monoclinic ordered Ga<sub>0.125</sub>Al<sub>0.875</sub>N [#8], interstitial Pd atom, ordered alloy
functional: r2SCAN with HSE06 band edges
remark: a lower state may be missing; not converged with the cell's size; less sure for a partly filled d or f shell; the host's gap may be too narrow
(+1/0) CTL above the VBM: 2.01 eV
(+1/0) CTL below the CBM: 3.22 eV
(0/−1) CTL above the VBM: 4.64 eV
(0/−1) CTL below the CBM: 0.59 eV

CH<sub>3</sub>(ads) on CO-precovered Mo(321) with a CO areal density of 9.0 × 10^14 cm⁻², simulation cell of 1.11 nm² in the surface plane
functional: r2SCAN+rVV10//rev-vdW-DF2
remark: the same calculation in rev-vdW-DF2 missed its lab check on clean surfaces; the layer has a lower arrangement that the search missed; the search may have missed a lower arrangement of the layer
binding energy to the surface (negative if bound): -2.15 eV

cubic ZrN [#225], sheared along [001] on (110), cell otherwise free to relax
functional: DFT-r2SCAN
energy increase ΔE relative to the unsheared crystal at 21% shear strain: 227.0 meV per atom
energy increase ΔE relative to the unsheared crystal at 24.5% shear strain: 313.5 meV per atom
energy increase ΔE relative to the unsheared crystal at 28% shear strain: 414.8 meV per atom
energy increase ΔE relative to the unsheared crystal at 31.5% shear strain: 530.1 meV per atom

aminated (001) surface of monoclinic HfO<sub>2</sub> with 3.8 bridging NH<sub>2</sub> and 3.8 bridging OH groups per nm², F atom (bonded to B; accepting an H bond from N, accepting an H bond from O) of intact adsorbed BF3, at a coverage of 0.95/nm²
functional: HSE06 ΔSCF on r2SCAN+rVV10 geometries
remark: its lab check passed, but had no case like this; the surface is metastable, as it has a lower form
F 1s core ionization energy (relative to the vacuum level of the surface with no adsorbate, calibrated using one experimental peak): 690.63 eV

theta-Al<sub>2</sub>O<sub>3</sub>, interstitial H atom, total magnetic moment 0 μB for q = +1 and 1 μB for q = 0
functional: DD-r2SCAN
remark: one charge is never the lowest (negative U); such values missed their lab check
E<sub>opt</sub> (vertical), electron photoionization to the conduction band from charge 0: 6.68 eV
E<sub>em</sub> for hole capture at q = 0 (vertical, if radiative): 1.97 eV

the aqueous cleavage of the Si-N bond of SiF3-NHSiH3 (a cluster model of silicon nitride) by HF, 2 further explicit waters, etchant at 1 mol/L, associative path
functional: ωB97M-V/SMD//B3LYP-D4
remark: this method missed its lab check
Gibbs free energy of the reactant complex relative to the separated reactants at 25 °C: 28.2 kJ mol⁻¹
ΔG at 25 °C from the separated reactants to the first transition state (Si–F bond formation with hydrogen transfer): 29.8 kJ mol⁻¹
free energy of intermediate 1 (adduct) at 25 °C with respect to the separated reactants: 13.9 kJ mol⁻¹
ΔG of the second intermediate vs. separated reactants (adduct, 25 °C): -23.7 kJ mol⁻¹
Gibbs energy of the third activated complex (Si-O bond forming) minus the summed Gibbs energies of the individual reactants at 25 °C: -15.3 kJ mol⁻¹
ΔG(INT3, adduct) vs. separated reactants at 25 °C: -51.7 kJ mol⁻¹

cubic ordered In<sub>0.25</sub>Al<sub>0.75</sub>P [#215], W on the In site, ordered alloy, elemental reference states for all atomic chemical potentials
functional: r2SCAN with HSE06 band edges
remark: not checked against measurements
defect formation energy at mid-gap: 2.70 eV
defect charge state q (E<sub>F</sub> at midgap): 1 e

reaction [La(C<sub>6</sub>H<sub>5</sub>O<sub>2</sub>)(H<sub>2</sub>O)<sub>8</sub>]²⁺ ⇌ [La(C<sub>6</sub>H<sub>4</sub>O<sub>2</sub>)(H<sub>2</sub>O)<sub>7</sub>]⁺ + H<sub>2</sub>O + H⁺ in aqueous solution, ligand, in any protonation state: catecholate
functional: r2SCAN-D4/SMD//B3LYP-D4 with no outer waters and a literature proton hydration energy
remark: the same calculation in ωB97M-V/SMD missed its lab check; the method's mean absolute error on like measurements is 4.0 log units
pK_a at 25 °C: 5.4

the reaction HCOOH* → HCO* + OH* on Ir(111) precovered with 3.9 CO per nm², 1.03 nm² cell
functional: RPBE//rev-vdW-DF2
remark: not checked against measurements
reaction energy relative to isolated adsorbed species, without coadsorbate interactions: 0.55 eV

the gas-phase ligand exchange MoF6 + In(CH3)3 → Mo(CH3)F5 + In(CH3)2F
functional: r2SCAN-D4//ωB97X-D3(BJ) (ωB97X-V for some structures)
remark: not checked against measurements; the saddle lies below the separated products
activation enthalpy ΔH‡ at 298 K for the singlet pathway from isolated reactants: 14.8 kJ mol⁻¹

C [Fd-3m], Al on C's site next to a vacancy of C, net spin 1 μB at charge -2 and 0 μB at charge -3
functional: DFT-r2SCAN
remark: an unsure charge correction; from an extrapolated curve; such values missed their lab check
reorganisation energy λ for q = -2, starting at the q = -3 equilibrium geometry: 0.03 eV
S (q = -2, from the q = -3 geometry): 0.31

amorphous phase of Zr<sub>2</sub>Al<sub>2</sub>O<sub>7</sub>, reaction Al-O + H2 → Al-H + H-O of one molecule with one Al-O bond, attack on Al in one AlO5 unit, breaking a representative 2.08 Å bond to O with 2 Al and 2 Zr neighbors at 91°, 94° and 109° to that bond
functional: transition-state theory on r2SCAN+rVV10
remark: not checked against measurements; a learned potential made the glass; other bonds change too; may be several orders of magnitude too high; the search is unsure in glasses with a metal; a higher saddle may lie on the way; no tunnelling or back reaction
lg k at 25 °C (rate constant k in s⁻¹, reactant molecule already beside the bond): -3.9
decadic logarithm of the rate in s⁻¹, normalised per bond, with the dissolved molecules in equilibrium with 1 bar of gas at 25 °C: -29.2

the reaction Al(CH3)3Cl* → Al(CH3)2Cl* + CH3* on W(110)
functional: harmonic transition-state theory on RPBE//rev-vdW-DF2
remark: a bond is so stretched that an adsorbate may be little more than its pieces
log10 k<sub>fwd</sub> (s⁻¹) at 200 °C: 12.3
log10 k<sub>fwd</sub> (s⁻¹) at 300 °C: 12.3
log10 k<sub>fwd</sub> (s⁻¹) at 400 °C: 12.4

Si(111)(2×2) + 5.2 I/nm², adsorbed on the bare adatom–rest-atom surface, lateral cell area of 1.53 nm²
functional: r2SCAN+rVV10
remark: a rebuilt layer, which a real surface needn't reach
number of broken back bonds per cell: 7

wurtzite Al<sub>0.67</sub>Sc<sub>0.33</sub>N(0001) capacitor with short-circuited Mo(110) electrodes, 8 cation planes thick, ordered alloy with zigzag chains of the rarer cation, bcc Mo strained to fit the film, abrupt single-domain model, polarized from bottom to top, with one N vacancy in the layer of cation plane 4 from the bottom, one per 83 Å², neutral cell, planes counted from the interface that the polarization points away from
functional: r2SCAN+rVV10
remark: not checked against measurements
avg. cation Bader charge, cation plane no. 7: 2.22 e
avg. cation Bader charge, cation plane no. 8: 2.02 e

otherwise H-saturated Ge(001)(2×1), reaction B(C2H5)2* → BH(C2H5)* + C2H4(g) (β-hydride elimination; the group's β H atom goes to the B atom that bore the alkyl) at the two atoms of one dimer (Ge-B(C2H5)2 and Ge-H), 2.56 nm² slab cell
functional: r2SCAN+rVV10
remark: not checked against measurements
reaction energy to the separated products: 1.72 eV